First-principles data

According to PBE0-D3(BJ)//ωB97X-D3(BJ), gaseous GeMe4 (name: tetramethylgermane) (remark: not checked against measurements) has a first vertical ionization energy of 9.83 eV and an ionization energy (adiabatic) of 8.87 eV.
At the PBE0-D3(BJ)//ωB97X-D3(BJ) level, gaseous SiMe2(NEtMe) (name: (ethylmethylamido)dimethylsilicon) (remark: not checked against measurements) shows a first vertical ionization energy of 6.38 eV, an ionization energy (adiabatic) of 5.42 eV, an electron affinity at the fixed neutral geometry of 0.09 eV, an adiabatic EA of 0.72 eV and an anion VDE of 1.47 eV.
At the PBE0-D3(BJ)//ωB97X-D3(BJ) level, gaseous GeFBr (name: bromofluorogermylene) shows a first vertical ionization energy of 10.45 eV.
According to B2GP-PLYP-D3(BJ)//ωB97X-D3(BJ), gaseous SnOI (name: iodooxotin) (remark: not checked against measurements) has a first vertical ionization energy of 9.47 eV, an adiabatic ionisation energy to the rearranged cation of 7.47 eV and an adiabatic EA of 3.52 eV.